Simulation summary

With RPBE, we obtain for the Ga–vacancy pair moving on the W sublattice in alpha-wolfram (path: the lowest for long-range travel) (remark: the same calculation in PBEsol missed its lab check) a ΔP_min, lowest principal value of the transition-state elastic dipole tensor less the orientational average of the ground-state one (P > 0 for expansion) of -4.7 eV, a middle eigenvalue of ΔP = P_saddle − ⟨P_ground state⟩, with ⟨ ⟩ the average over orientations (positive for lattice expansion) of 3.0 eV and a largest principal value of the saddle-point elastic dipole tensor relative to the orientationally averaged ground-state dipole tensor (positive for lattice expansion) of 3.4 eV.
With r2SCAN+rVV10, we obtain for a shorted capacitor of wurtzite Al0.75Y0.25N (0001) between Zr-ended ZrN(111) electrodes (8 cation planes thick, ordered alloy with zigzag chains of the rarer cation, rock-salt ZrN strained to fit the film, abrupt single-domain model, planes counted from the interface that the polarization points away from) (remark: not checked against measurements) a layer-resolved density of states at EF for cation layer 1 of 0.11 per eV per cation, a layer-resolved density of states at EF for cation layer 2 of 0.013 per eV per cation, a layer-resolved density of states at EF for cation layer 3 of 0.0020 per eV per cation, a layer-resolved density of states at EF for cation layer 4 of 0.00022 per eV per cation, a layer-resolved density of states at EF for cation layer 5 of 0.00014 per eV per cation and a layer-resolved density of states at EF for cation layer 6 of 0.0011 per eV per cation.